Cl₂O₂Pb₄S in C2/m by r²SCAN+rVV10 -> electrons per atom (filled shells, S 3p) 4.7, band centre from the valence band top (filled shells, S 3p) -2.13 eV, electrons per atom (filled shells, Cl 3p) 5.5, band centre from the valence band top (filled shells, Cl 3p) -2.89 eV
InPu in P4/mmm by r2SCAN -> width of hyperbolic range 0.00 eV, mean interband ε2 from 800 to 2500 nm 51
CaO₁₂P₃TiW in Cc by r²SCAN+U shifted to the HSE06 gap -> computed onset above band gap 0.34 eV, onset of direct absorption at 10 per μm 4.48 eV, direct absorption at 589 nm 1.8 per μm, efficiency of an ideal solar cell 0.5 μm thick by direct absorption 10.6 %
CdP4O11 in P-1 by r2SCAN -> volume 14 Å³/atom
AlRbS₄U in P1̄ by r²SCAN+rVV10 -> electron mass (at 13° from b) 2.1 m_e, electron mass (at 21° from a) 2.8 m_e
NaTlIBr in R3m by r²SCAN+rVV10 -> mean Bader charge (Na) 0.87 e, mean Bader charge (Tl) 0.62 e, mean Bader charge (I) -0.70 e, mean Bader charge (Br) -0.79 e
Lu₅O₁₂Y₃ in I2₁2₁2₁ by r2SCAN -> electrons per atom (filled shells, O 2p) 4.9, band centre from the valence band top (filled shells, O 2p) -1.85 eV
C₂₉H₃₂N₄O₄ in I4̄ by r²SCAN+rVV10 shifted to the HSE06 gap -> onset of direct absorption at 1 per μm 4.18 eV, computed onset above band gap 0.02 eV, onset of direct absorption at 10 per μm 4.19 eV, direct absorption at 589 nm 0.00 per μm, efficiency of an ideal solar cell 0.5 μm thick by direct absorption 0.0 %
F₆SnTi in P2/c by r²SCAN+rVV10 -> mean electron mass 4.80 m_e
IrKO₆Pd in P312 by r2SCAN -> nearest neighbours (Ir–O) 1.90 Å, nearest neighbours (Pd–O) 1.98 Å, nearest neighbours (K–O) 2.73 Å
Li₂Se₃Sn in Cc by r²SCAN+rVV10 -> distance to the next valence band 0.14 eV
CoSn₃Y₂ in Cm by r2SCAN -> mean Bader basin volume (Y) 17.3 Å³, mean Bader basin volume (Co) 18.8 Å³, mean Bader basin volume (Sn) 28.8 Å³